C11H11FN2OS (P-1) was studied in r2SCAN+rVV10, where its electron DOS effective mass equals 4.8 m_e, its conduction band effective density of states N<sub>c</sub> at room temperature equals 2.6e+20 cm^-3, its energy separation to the next conduction band equals 0.01 eV, its effective hole mass equals 29 m_e, its effective hole mass for density of states calculations equals 14 m_e and its effective density of states for holes at room temperature equals 1.4e+21 cm^-3. Ag<sub>3</sub>CrCl<sub>2</sub>F<sub>6</sub> (C2/m, monoclinic) was studied in r2SCAN+U, where its mean net atomic charge of Ag from Bader analysis equals 0.90 e, its mean net atomic charge of Cr from Bader analysis equals 2.21 e, its mean net atomic charge of Cl from Bader analysis equals -0.41 e and its mean net atomic charge of F from Bader analysis equals -0.68 e. Within DFT (r2SCAN), RbCO<sub>2</sub>N<sub>4</sub> (C2/c, monoclinic) is found to have a V<sub>zz</sub> at the C nucleus of 1.76 ×10²¹ V/m² and a η of the EFG at C of 0.22. Within r2SCAN+rVV10, C<sub>12</sub>H<sub>30</sub>IKN<sub>6</sub>O<sub>6</sub> (R-3, rhombohedral) is found to have an absolute value of eQV_zz/h at the oxygen nucleus of 9.74 MHz, a highest O NQR frequency of 2.66 MHz, a V<sub>zz</sub> at the N nucleus of -8.14 ×10²¹ V/m², a η of the EFG at N of 0.22, an absolute value of eQV_zz/h at the nitrogen nucleus of 4.02 MHz and a highest N NQR frequency of 3.24 MHz.